Crystal & Space group & Case & Functional & Remark & Substitution energy E_sub [eV] \\
\hline
θ-TaN & P6̄m2, No. 187 & substitutional Lu on the Ta site (Lu_Ta), on 1 of 18 sublattice sites & DFT (PBEsol) & - & 1.0 \\
alpha-CuInSe₂ & - & substitutional Na on the In site (Na_In), on 1 of 8 sublattice sites & DFT (PBEsol) & - & 0.3 \\
α-GeSe & Pnma, No. 62 & substitutional S on the Se site (S_Se), on 1 of 16 sublattice sites & DFT-LDA & doubtful: it relaxed to a cell whose proportions differ from the given one's by over 8% & -0.3 \\
Ba₂F₂BrI & P4mm, No. 99 & substitutional S on the Br site (S_Br), on 1 of 4 sublattice sites & PET-OMat-S (machine-learned potential) & - & 2.7 \\
Zr₂FePt₉ & P4/mmm, No. 123 & substitutional Hf on the Zr site (Hf_Zr), on 1 of 4 sublattice sites & DFT (PBEsol) & not the ground state & -0.1 \\
Au7AgIn2Sn2 & C2/m & Ga substituting for Sn, 1 in 4 & MACE-MPA-0 (machine-learned potential) & - & 0.2 \\
Ti₃Al & P6₃/mmc, No. 194 & substitutional Cr on the Al site (Cr_Al), on 1 of 6 sublattice sites & DFT (PBEsol) & - & 2.1 \\
Y₃Ag₂Al₇ & C2/m, No. 12 & substitutional Ga on the Al site (Ga_Al) (6-fold site), on 1 of 21 sublattice sites & r2SCAN meta-GGA & - & 0.0 \\
InGa₄Al₃P₈ & Pm, No. 6 & substitutional Ge on the Ga site (Ge_Ga) (site 3 of 3), on 1 of 8 sublattice sites & MACE-MPA-0 (machine-learned potential) & - & 1.3 \\
Sn6SiO8 & I-4m2 & Se substituting for Sn, 1 in 12 & OFR2 & doubtful: it includes the strain energy of another functional's geometry & 2.4 \\
A15 Nb₃Ir & - & substitutional W on the Ir site (W_Ir), on 1 of 8 sublattice sites & DFT (PBEsol) & doubtful & 1.6 \\
InGa₅Sb₆ & P4̄m2, No. 115 & substitutional Hg on the Ga site (Hg_Ga) (site 3 of 3), on 1 of 10 sublattice sites & HSE06 hybrid DFT & doubtful: it includes the strain energy of another functional's geometry & 1.1 \\